Calculated properties

## Cu<sub>7</sub>Al [No. 225]
SCAN results
remark: doubtful: it includes the strain energy of another functional's geometry
heat of formation: -0.13 eV/atom

## Pb<sub>9</sub>Te<sub>2</sub>Se [No. 12]
r2SCAN+SOC results
remark: doubtful: it includes the strain energy of another functional's geometry
heat of formation: -0.10 eV/atom

## MgRhAl [P-62m]
r2SCAN results
heat of formation: -0.61 eV/atom

## InSc2Al2N5 [Imm2]
HSE06 results
heat of formation: -1.22 eV/atom

## HfWTi<sub>2</sub>Si<sub>4</sub> [No. 6]
PBEsol results
heat of formation: -0.64 eV/atom

## Zn<sub>5</sub>S<sub>2</sub>SeTe<sub>2</sub> [No. 12]
PBEsol results
heat of formation: -0.35 eV/atom

## CuGaZn [P4/nmm]
PBEsol results
heat of formation: -0.01 eV/atom

## In<sub>2</sub>AlGaAs<sub>2</sub>Sb<sub>2</sub> [No. 6]
r2SCAN results
heat of formation: -0.32 eV/atom

## MgHg<sub>2</sub>Zn<sub>3</sub>Se<sub>6</sub> [No. 156]
optPBE-vdW results
heat of formation: -0.59 eV/atom

## Al<sub>4</sub>N<sub>3</sub>P [No. 6]
PET-MAD-S 1.6+D3(BJ) (machine-learned potential) results
heat of formation: -1.19 eV/atom

## Zn<sub>2</sub>Al<sub>2</sub>Se<sub>3</sub>Te<sub>2</sub> [No. 164]
r2SCAN+D3(BJ) results
heat of formation: -0.61 eV/atom

## MnRhCoSi [No. 216]
r2SCAN+rVV10 results
remark: doubtful: it includes the strain energy of another functional's geometry
heat of formation: -0.62 eV/atom

## InGa5P6 [R3]
HSE06 results
heat of formation: -0.47 eV/atom

## Fe3PbSn2 [P6/mmm]
PBEsol results
remark: not the ground state
heat of formation: 0.07 eV/atom

## Ga2GeSb2Te7 [P-3m1]
r2SCAN results
remark: doubtful: it includes the strain energy of another functional's geometry
heat of formation: -0.14 eV/atom

## Y2AlGaO4S2 [I4mm]
PBEsol results
heat of formation: -2.62 eV/atom

## LiCuInAlTe<sub>4</sub> [No. 82]
PET-OMAD-S+D3(BJ) (machine-learned potential) results
heat of formation: -0.35 eV/atom

## Mg3ScGaO6 [R3m]
MACE-MPA-0 (machine-learned potential) results
heat of formation: -2.81 eV/atom

## BeCuP [No. 216]
HSE06 results
heat of formation: -0.18 eV/atom

## CsRbTeF<sub>6</sub> [No. 143]
PBEsol+D3(BJ) results
remark: doubtful: it includes the strain energy of another functional's geometry
heat of formation: -2.56 eV/atom

## Au7Ge [Fm-3m]
r2SCAN results
heat of formation: 0.08 eV/atom

## HfZr3Au2 [P4mm]
rev-vdW-DF2 results
remark: doubtful: it includes the strain energy of another functional's geometry
heat of formation: -0.47 eV/atom

## Nb<sub>2</sub>Mn [No. 140]
MACE-MPA-0 (machine-learned potential) results
heat of formation: -0.01 eV/atom

## NbIrCuAl [F-43m]
LDA results
heat of formation: -0.47 eV/atom